Simulation summary

| formula | symmetry | method | result |
|---|---|---|---|
| B2 GaCo | - | r²SCAN | density 9.17 g/cm³; energy above the lowest-energy combination of other phases -10 meV atom⁻¹; atomization energy per atom 3.97 eV per atom; DOS at the Fermi level 0.31 per eV per atom |
| La₅C₂Br₉ | #2 | HSE06 | theoretical VBM–CBM gap 2.27 eV |
| Cs2TeO2F4 | I4/mmm | r²SCAN+rVV10 | magnetic moment per atom 0.00 μ_B/atom |
| Zr₃HfN₄ | #65 | r²SCAN | ΔEf -1.93 eV per atom |